Simulation summary

When interstitial H in amorphous Ga-Zn oxide (Ga:Zn = 1:1) (162-atom sample no. 1) is calculated with HISS + transition-state theory with r²SCAN prefactors (remark: a learned potential made the glass; the activation energy is too high, to judge by measurements), the log10 D_eff [cm²/s] (T = 100 °C, EF = CBM, trapping at q = -1) is -30.4, the log10 D_eff [cm²/s] (T = 200 °C, EF = CBM, trapping at q = -1) is -24.0, the log10 D_eff [cm²/s] (T = 300 °C, EF = CBM, trapping at q = -1) is -19.9 and the log10 D_eff [cm²/s] (T = 400 °C, EF = CBM, trapping at q = -1) is -16.9. When the gas-phase dissociative electron attachment e⁻ + SnMe2(OMe) → SnMe2⁻ + OCH3 is calculated with r²SCAN-D4//ωB97X-D3(BJ) (remark: not checked against measurements), the thermodynamic threshold energy at 0 K is 1.37 eV. When Ni substituting for Sc at the Σ5 (210)[001] symmetric tilt grain boundary in L12 Al3Sc (one solute atom per 1.12 nm²) is calculated with RPBE (remark: not checked against measurements; the solute relaxes over 1 Å off that site), the energy of the solute at its most stable segregation site minus that on a substitutional site in bulk Al₃Sc is -1.01 eV. When Me-amd loss from adsorbed Al(Me-amd)Cl₂, giving AlCl₂* + Me-amd*, on Al/Ni-terminated NiAl(110) (Me-amd: N,N'-dimethylacetamidinate) is calculated with harmonic transition-state theory on optB88-vdW//rev-vdW-DF2 (remark: the same calculation in rev-vdW-DF2 missed its lab check on barriers), the log₁₀ of the forward rate constant kf (s⁻¹) at 200 °C is 7.7, the log₁₀ of the forward rate constant kf (s⁻¹) at 300 °C is 8.4, the log₁₀ of the forward rate constant kf (s⁻¹) at 400 °C is 9.0, the 300 °C reverse rate constant per site at unit coverages, log10(k/s⁻¹) is 11.5 and the log10 of the fraction of gas-phase collisions with the surface that lead to reaction at 300 °C is 0.0. We ran harmonic transition-state theory on r²SCAN+rVV10//rev-vdW-DF2 on SiH₂OC(CH₃)(CHC(CH₃)(O))* → acac* + SiH₂* on Ir(111) (acac: acetylacetonate) (remark: the same calculation in rev-vdW-DF2 missed its lab check on barriers; a pose with a barely broken bond is lower; only an estimate, as no saddle converged; further bonds break past the saddle) and found that its log₁₀ of the forward rate constant kf (s⁻¹) at 200 °C is 11.6, its log₁₀ of the forward rate constant kf (s⁻¹) at 300 °C is 12.0 and its log₁₀ of the forward rate constant kf (s⁻¹) at 400 °C is 12.3. When the F(O)-Si(Hf) complex in monoclinic HfO₂ (defect charge +1, O site with CN = 3, host d(O–Hf) = 2.04–2.14 Å) is calculated with DFT (r2SCAN) (remark: such values missed their lab check), the O 1s initial-state CLS (binding-energy scale, perfect-crystal reference) of one atom at a distance of 4.2 Å from the defect centre is 0.40 eV. When (Al, V) co-doped rutile TiO₂ with 1 Al and 1 V on Ti sites in 16 formula units (stress-free Cm structure, most stable atomic arrangement found, ideal rutile cell setting (a ≤ b)) is calculated with DFT-PBEsol (remark: not checked against measurements; the cell is polar, so this may be a frozen ferroelectric's response; undoped rutile TiO2 comes out much too soft; includes local shifts around the defects), the P_ion (formal charges) is 10.0 μC cm⁻². We ran RPBE on an ordered alloy with O on 1 of 16 Si sites in Si [Fd-3m] (neutral Si15O cell of symmetry Imm2) and found that its average cell edge a reduced to the host unit cell is 5.598 Å, its mean lattice constant b (of the host's cell) is 5.43 Å, its c_avg (host-cell basis) is 5.430 Å and its average cell angle ⟨α⟩ in the parent-cell basis is 88.33 deg.